Simulation summary

Pd₃Se₄Tl₂(0 0 1) (Fmmm, no. 69), 12.0 Å film
functional: DFT (PBEsol)
calculated smallest valence-to-conduction band gap at the same k-point: 0.521 eV

Si₂Te₃ (P3̄1m, no. 162), isolated sheet, 3 layers
functional: DFT (r2SCAN)
density of electronic states g(E) within roughly 0.2 eV on either side of the Fermi level: 0.336 states/eV per atom

Br₄FrNbO (C2, no. 5), S_{O}, 1 in 5
functional: DSH
calculated max. energy gap near EF: 3.842 eV
calculated energy gap between occupied and unoccupied states: 3.842 eV

ordered Cd₀.₂Zn₀.₈Se₀.₂Te₀.₈ (Cm, no. 8), V_{Te}× (site 4 of 4), 30-atom cell, from the pure elements
functional: DFT (PBEsol)
defect formation enthalpy ΔHf: 3.10 eV

karelianite (O₃V₂), (112̄0) facet, 9.5 Å film
functional: hybrid DFT (HSE06)
remark: doubtful
EA: 4.18 eV

Ni₃Si₄(112̄0) (R3̄m, no. 166), 9.0 Å film
functional: DFT (PBEsol)
electron work function: 4.96 eV

Fe₂Ni₅ (R3̄m, no. 166)
functional: EAM (force field)
bulk modulus B: 159 GPa

CuRh₂Zr (P4/mmm, no. 123), V_{Zr}×, 32-atom cell
functional: hybrid DFT (HSE06)
density of electronic states g(E) within roughly 0.4 eV on either side of the Fermi level: 0.619 states/eV per atom